Calculated properties

Calculations on a surface W atom (bonded to 10 W, and to 2 C of the adsorbate; 0.1 Å above the adsorbate-free surface's top heavy atom; one of 2 alike) beside intact adsorbed Pt(MeCp)Me3 on bare (110)-oriented tungsten surface (coverage = 0.88/nm2) with r2SCAN on r2SCAN+rVV10 geometries (remark: partly dissociated, with a bond stretched by over 18%; at best metastable, as a reacted form is lower) yield a ground-state partial charge on W from Bader analysis of 0.24 e, a QTAIM charge of W in the presence of the core hole, including the hole's charge of -0.35 e and an initial-state ΔBE(W 4f7/2) range across like atoms (max − min) of 0.07 eV.